Simulation summary

optB88-vdW//rev-vdW-DF2 predicts that *BH₂Br → *BHBr + *H over Mo(321) (remark: not checked against measurements) has a reaction energy (each species adsorbed separately) of 0.06 eV.
optB88-vdW//r2SCAN+rVV10 gives the reaction O-H* + MoCl5 → O-MoCl4* + HCl at a full inhibitor layer of ethanol (bound by EtOH + OH* → C2H5O* + H2O; 3.4 per nm²) on amorphous MoO₃ with an OH density of 4.1 nm⁻², as a model of native Mo oxide (1.46 nm² of surface per supercell) (remark: not checked against measurements; one patch of a glass that a learned potential made) a reaction energy (from the separated reactants to the separated products) of -0.23 eV.
rev-vdW-DF2 gives the reaction RuO(dmpd)* → RuO* + dmpd* on Ru(10-15) (dmpd: 2,4-dimethylpentadienyl) (remark: this method puts whole depositions too far uphill) a reaction energy (each species adsorbed separately) of -0.83 eV.
HSE06-D3(BJ)//r2SCAN+rVV10 gives the reaction O-Zr(C5H5)(NMe2)2* → O-ZrH(C5H5)(NMe2)* + MeN=CH2 (β-hydride elimination; following O-H* + ZrCp(NMe2)3 → O-Zr(C5H5)(NMe2)2* + HNMe2; the grafted Zr is bonded to one O of the surface) on α-cristobalite SiO2(101) with 4.9 single silanols per nm² (1.63 nm² cell) (remark: not checked against measurements) a reaction energy (to the separated products) of 2.40 eV, a reaction energy (to the separated products, at the best site found) of 2.30 eV, a reaction energy (to the adsorbed products, before desorption) of 1.68 eV and a desorption energy of the gaseous product of 0.73 eV.